{"formula": "orthorhombic ScMoB4", "sg": "No. 71", "xc": "PBEsol", "formation enthalpy [eV/atom]": -0.78}
{"formula": "monoclinic Ag3HfF7", "sg": "No. 8", "xc": "DD-r2SCANH with spin-orbit coupling", "calculated bandgap energy [eV]": 5.23}
{"formula": "cubic Hf3Al2N", "sg": "No. 213", "xc": "r2SCAN", "mean atomic volume [Å³ per atom]": 16.1}
{"formula": "hexagonal SrPd6Ga4", "sg": "No. 187", "xc": "r2SCAN+rVV10", "magnetic moment [Bohr magnetons per atom]": 0.00}
{"formula": "PdGe64", "sg": "R-3m", "case": "(02-21) surface", "xc": "r2SCAN", "surface energy σ [J/m^2]": 1.07}
{"formula": "tetragonal NiCdIn4", "sg": "No. 140", "xc": "r2SCAN", "mean atomic volume [Å³ per atom]": 21.4}
{"formula": "rhombohedral Ba3(AsO4)2", "sg": "No. 166", "xc": "r2SCAN, Reuss's bound at 300 K", "bulk modulus in the Reuss approximation at T = 300 K from the r2SCAN meta-GGA [GPa]": 71.0}
{"formula": "HfSn15S32", "sg": "R-3m", "case": "(21-31) surface", "xc": "r2SCAN", "remark": "may be polar", "surface energy σ [J/m^2]": 0.46}
{"formula": "monoclinic Sr2ScNbO6", "sg": "No. 14", "xc": "HSE06", "mean atomic volume [Å³ per atom]": 13.0}
{"formula": "Co2TiSi", "sg": "Fm-3m", "case": "(110) surface", "xc": "RPBE", "RPBE adsorption energy of Cl [eV]": -1.778}
{"formula": "Cs3OI", "sg": "P63/mmc", "xc": "HSE06", "calculated bandgap energy [eV]": 2.94}
{"formula": "orthorhombic Pt2Al", "sg": "No. 62", "case": "(012) surface plane", "xc": "r2SCAN", "WF [eV]": 5.00}
{"formula": "triclinic Ca7Pd8InTe8O48", "sg": "No. 1", "xc": "r2SCANh", "calculated bandgap energy [eV]": 1.46}
{"formula": "rhombohedral Bi3SbTe6", "sg": "No. 160", "xc": "r2SCAN", "rigidity modulus [GPa]": 14, "tensile modulus [GPa]": 34}
{"formula": "Ca2MnF6", "sg": "I4/mmm", "xc": "r2SCAN+U+rVV10", "calculated direct gap E_g^dir [eV]": 5.22}
{"formula": "rhombohedral Au2Cd3", "sg": "No. 166", "case": "(01-18) surface plane", "xc": "r2SCAN", "surface energy σ [J/m^2]": 0.64}